According to r²SCAN, KTaF6 [No. 166] (remark: without LO-TO splitting) has a highest-frequency Γ mode without LO–TO splitting of 693 cm-1.
According to PBEsol, WRu3 [I4/mmm] (remark: without LO-TO splitting) has a highest-frequency Γ mode without LO–TO splitting of 206 cm-1.